With r2SCAN+rVV10, we obtain for monoclinic Bi4O5S (C2/m, monoclinic) an E_f of -1.2 eV atom⁻¹. Calculations on triclinic Ti2O3(NO3)2 (P-1, triclinic) with r2SCAN+U+rVV10 yield a magnetic moment of 0.0 μ_B/atom. With r2SCAN, we obtain for orthorhombic CoGaAl (Imma, orthorhombic) a ρ_calc of 6.03 g/cm3, an energy relative to the most stable decomposition products of 48 meV per atom, a crystal binding energy relative to isolated atoms of 4.03 eV atom⁻¹ and a density of states at the Fermi level of 0.26 per eV per atom. With r2SCAN+U+rVV10, we obtain for Bi2Co2Ga2O9 (Pbam) (no spin) an E_f of -1.6 eV atom⁻¹.